1. Sr<sub>3</sub>P<sub>4</sub>O<sub>13</sub> (strontium tetraphosphate) (space group P-1): DFT (r2SCAN) enthalpy of formation -2.9 eV/atom
2. Ni<sub>17</sub>Rh<sub>2</sub>O<sub>20</sub> (space group P-1), (11-6) surface plane, on: cation: DFT (r2SCAN) E<sub>ads</sub> (H<sub>2</sub>O, metal/metalloid ion site) -1.13 eV, E<sub>ads</sub> (NH<sub>3</sub>, metal/metalloid ion site) -1.66 eV, ΔΔE_ads(H<sub>2</sub>O − NH<sub>3</sub>) at a metal/metalloid ion site 0.54 eV
3. CsGaAl<sub>2</sub>As<sub>2</sub>Te<sub>2</sub> (space group P4<sub>2</sub>/mmc): HSE06+D3 average volume per atom 28 Å3/atom
4. Rb<sub>2</sub>Cu<sub>3</sub>O<sub>4</sub> (space group C2/m), (100) surface plane: r2SCAN+U+rVV10 γ<sub>surf</sub> 0.3 J/m²
5. Cd2TiO4 (space group Fd-3m): DFT (r2SCAN) average volume per atom 13 Å3/atom
6. FeCo<sub>2</sub>As<sub>3</sub> (space group Pnma): DFT (r2SCAN) bulk modulus 132 GPa
7. ZnSO<sub>4</sub> (zinc sulfate) (space group Cmcm): hybrid DFT (HSE06) enthalpy of formation -1.5 eV/atom [observed: ZnSO4 (Pnma): formation enthalpy -233.4 kcal/mol (291 K)]
8. Ca<sub>23</sub>PtSb<sub>8</sub>(BO<sub>3</sub>)<sub>8</sub> (space group P-6m2), (10-13) surface plane: DFT (r2SCAN) (remark: may be polar) γ<sub>surf</sub> 0.8 J/m²